We ran HSE06 on BaCu2Te2 (space group P-3m1, #164) (on the lattice of SrCu2Te2) and found that its computed smallest direct gap is 1.886 eV.

When HgSe (space group P3221, #154) (-0.75% uniaxial strain along [1-100]) is calculated with r²SCAN, the energy difference ΔE with respect to the unstrained lattice is 0.086 meV/atom and the uniaxial stress (+ tensile, − compressive) is -0.139 GPa.

When MgCo2Al3 (space group P4/mmm, #123) is calculated with GGA-PBEsol, the single-crystal elastic constant C33 is 150.4 GPa, the single-crystal elastic constant C44 is 13.58 GPa, the ħω_p (directional average) is 4.750 eV, the in-plane Drude plasma frequency is 4.296 eV, the ħω_p,c is 5.547 eV and the direction-averaged ρλ is 11.34 10⁻¹⁶ Ω m².

When Hf3C2N (space group P-3m1, #164) is calculated with MACE-MPA-0 (machine-learned potential), the single-crystal elastic constant C44 is 191.1 GPa, the polycrystalline Poisson's ratio ν (Hill average) is 0.217, the polycrystalline longitudinal sound velocity is 6.370 km/s, the transverse acoustic velocity v_T in polycrystalline form is 3.830 km/s and the θ_D from elastic constants is 547.6 K.

We ran MACE-MPA-0 (machine-learned potential) on Ti4Cr4C3N (space group I4mm, #107) and found that its formation energy is -0.7 eV/atom.

When MgZn4SeTe4 (space group Imm2, #44) is calculated with PBEsol+U, the computed smallest direct gap is 1.345 eV.

We ran B1WC on AuGaS2 (space group I-42d, #122) (on the lattice of AgGaS2) and found that its computed band gap E_g is 0.9 eV.

When high-pressure clinoenstatite (MgSiO3) (space group C2/c) (-2.25% biaxial strain in the (001) plane) is calculated with SCAN0, the computed smallest direct gap is 8.046 eV. In experiments on unstrained MgSiO3 (enstatite, Pbca), the band gap is 8.8 eV (300 K, normal-incidence specular reflectance).

We ran r2SCAN+rVV10 on Sn4SiGe3 (space group R3m, #160) and found that its near-Fermi-level density of states (DOS, window half-width ≈ 0.2 eV) is 0.100 states/eV per atom.

We ran r2SCAN0 on Cu2CdGeSSe3 (space group Cm) (at 2 GPa) and found that its computed smallest direct gap is 2.136 eV.

When wolframite-type ScTaO4 (space group P2/c, #13) (+0.75% biaxial strain in the (010) plane) is calculated with HSE06, the volume per atom is 12 A^3/atom.

When CaZrZnGa (space group F-43m, #216) is calculated with TPSS, the formation energy is -0.2 eV/atom.

We ran GGA-PBEsol on ZnSnTeO6 (space group P312, #149) and found that its θ_D from elastic constants is 400.8 K.

When BaSr2BPO3 (space group P63mc, #186) is calculated with MACE-MPA-0 (machine-learned potential), the volume per atom is 20 A^3/atom.

We ran r²SCAN on Sr2CdIn3 (space group Cm, #8) and found that its electron-phonon coupling constant λ is 0.302 and its electronic mean free path at room temperature is 8.814 nm.

When FrAuSe (space group Cmcm, #63) is calculated with GGA-PBEsol (remark: doubtful), the low-frequency dielectric constant is 9.

We ran r²SCAN on Sc2CF2 (space group P-3m1) (remark: doubtful) and found that its unit cell dimension c is 6.695 angstrom.

When Mg2LaZn2 (space group I4/mmm, #139) (-3% biaxial strain in the (110) plane) is calculated with r2SCAN+SOC, the computed band gap E_g is 0.0 eV.

We ran HSE06 on Ba2Pt2SnSbGe4 (space group Amm2, #38) and found that its computed band gap E_g is 0.0 eV.

When ZrInSeS (space group R3m, #160) is calculated with GGA-PBEsol, the lowest optical-branch frequency at the BZ center (negative for an imaginary mode) is 23.02 1/cm.

When HfPt2Se5Te (space group Cm, #8) is calculated with r2SCAN+D3(BJ), the mean distance between the hafnium site and the 8 closest atoms is 2.881 angstrom.

We ran GGA-PBEsol on LiNi2P2 (space group I4/mmm, #139) and found that its near-Fermi-level density of states (DOS, window half-width ≈ 0.2 eV) is 0.502 states/eV per atom.

We ran HISS on orthorhombic SnS (space group Pnma, #62) (+2% uniaxial strain along [001]) and found that its computed smallest direct gap is 1.984 eV. Measurements on unstrained SnS (orthorhombic, Pnma) find a smallest direct gap of 1.3 eV (bulk).

We ran GGA-PBEsol on Co2PtNiSi2 (space group P-4m2, #115) and found that its near-Fermi-level density of states (DOS, window half-width ≈ 0.4 eV) is 0.657 states/eV per atom.

We ran GGA-PBEsol on anti-CdI2-type Ti2O and found that its near-Fermi-level density of states (DOS, window half-width ≈ 0.2 eV) is 0.364 states/eV per atom and its average Fermi velocity is 3.690 10⁵ m/s.

We ran MACE-MPA-0 (machine-learned potential) on CrCoNi2 (space group P4/mmm, #123) and found that its formation energy is 0.0 eV/atom.

We ran GGA-PBEsol on Hg4S2SeTe (space group R3m, #160) and found that its formation energy is -0.2 eV/atom.

When Zn2Si2P2SbAs (space group C2, #5) is calculated with GGA-PBEsol, the volume per atom is 21 A^3/atom.

We ran r²SCAN on AgSn4 (space group Ccce, #68) (remark: doubtful) and found that its near-Fermi-level density of states (DOS, window half-width ≈ 0.2 eV) is 0.449 states/eV per atom.

We ran r2SCAN+D3(BJ)-ATM on CuIn (space group P6/mmm, #191) and found that its volume per atom is 18 A^3/atom.

When Ga3AlP3Sb (space group Amm2) is calculated with MACE-MPA-0 (machine-learned potential), the formation energy is -0.4 eV/atom.

When SrScSb (space group I4/mmm, #139) is calculated with r²SCAN, the lowest optical-branch frequency at the BZ center (negative for an imaginary mode) is 73.27 1/cm.